[r²SCAN] B-for-Si substitution at the (101) twin interface in MnP-type NiSi, one solute atom per 1.01 nm² (remark: not checked against measurements): segregation energy from a substitutional site in bulk NiSi (negative if bound) (most stable site) = -0.17 eV